Formula	Symmetry	System	Method	Remark	Result
Ru-Fe-Pd compound Ru2FePd5	No. 139	-	PBEsol+SOC	not the ground state	net magnetization 0.46 μB per atom
ZnY3N	Pm-3m	on the lattice of MgY3N	HSE06 hybrid DFT	-	density of states within about 0.2 eV of the Fermi energy 0.560 states/eV per atom